First-principles data

| crystal | symmetry | case | observed | method | result |
|---|---|---|---|---|---|
| tetragonal Li2O | P4_2/mnm | biaxially strained by -2.4% in the (110) plane | - | DFT-LDA | theoretical min. direct gap 3.327 eV |
| rhombohedral HgMgSeTe | R3m | - | - | GGA-PBEsol | theoretical min. direct gap 0.232 eV |
| tetragonal NaHS | I4/m | biaxially strained by +1.2% in the (001) plane | - | PBE0 | theoretical min. direct gap 4.667 eV |
| monoclinic NbScS4 | P2/c | - | - | r²SCAN | theoretical min. direct gap 0.523 eV |
| monoclinic AgSeO3 | P2_1/m | biaxially strained by +4.5% in the (001) plane, cell otherwise fixed | - | HSE | theoretical min. direct gap 2.388 eV; ΔE vs. the undeformed cell 20.00 meV atom⁻¹; mean in-plane normal stress in the tension-positive convention 4.850 GPa |
| tetragonal MgGeP2 | I-42d | - | MgGeP2 (sphalerite, F-43m): band gap = 2.0 eV | HISS | theoretical min. direct gap 2.377 eV |
| Ba3TiSn2O9 | P-3m1 | - | - | GGA-PBEsol | theoretical min. direct gap 2.956 eV |
| rhombohedral TiSi3C4 | R3m | - | - | HSE | theoretical min. direct gap 2.356 eV |
| Ga3AlPAs3 | P3m1 | -2% biaxial strain in the (0001) plane | - | PBE0 | theoretical min. direct gap 2.623 eV |
| CuAu-ordered AlCuS2 | - | - | AlCuS2 (chalcopyrite, I-42d): band gap = 3.5 eV (298 K) | WC | theoretical min. direct gap 1.396 eV |
| rhombohedral Al3GaBAs5 | R3m | biaxially strained by -1.5% in the (0001) plane | - | HSE | theoretical min. direct gap 1.083 eV; ΔE vs. the undeformed cell 5.323 meV atom⁻¹; mean in-plane normal stress in the tension-positive convention -2.749 GPa |
| tetragonal ZnMgGeS4 | I-4 | - | - | DD-RSH-CAM | theoretical min. direct gap 4.184 eV |
| tetragonal InAgSiS4 | I-4 | using the AgInSiSe4 cell parameters | - | DFT-LDA | theoretical min. direct gap 1.692 eV |
| Rb2NaLiSe2 | P-4m2 | - | - | M11 | theoretical min. direct gap 7.400 eV |
| CsKLi2S2 | P4mm | on the lattice of CsKLi2Se2 | - | r²SCAN | theoretical min. direct gap 2.798 eV |
| rhombohedral ordered Sn0.2Ge0.2Si0.6 | R3m | - | - | HSE | theoretical min. direct gap 0.354 eV |
| trigonal TiRb2Cl6 | P-3m1 | - | - | DFT-LDA | theoretical min. direct gap 2.009 eV |
| hexagonal In2O3 | P6_3/mmc | under 6 GPa pressure | In2O3 (cubic, Ia-3) at ambient pressure: band gap = 2.8 eV | HSE | theoretical min. direct gap 2.920 eV |
| triclinic VNaOBr3Cl | P1 | - | - | HSE | theoretical min. direct gap 1.746 eV |
| 2H-WS2 | - | - | smallest direct gap = 2.0 eV (300 K, A exciton transition energy, exciton binding not added) | vdW-DF-C09 | theoretical min. direct gap 1.860 eV |
| trigonal Cu2CaS2 | P-3m1 | - | - | rSCAN | theoretical min. direct gap 1.543 eV |
| orthorhombic ordered Sr0.5Ca0.5F2 | Cmmm | - | - | HSE | theoretical min. direct gap 8.598 eV |
| cubic SnTiBa2O6 | Fm-3m | - | - | CAM-B3LYP | theoretical min. direct gap 7.904 eV |
| rhombohedral Al3InP2As2 | R3m | under 2 GPa pressure | - | HSE | theoretical min. direct gap 2.636 eV |